First-principles data

monoclinic Cs2NiO3 [C2/c] / r2SCAN meta-GGA / calculated minimum direct band gap 1.02 eV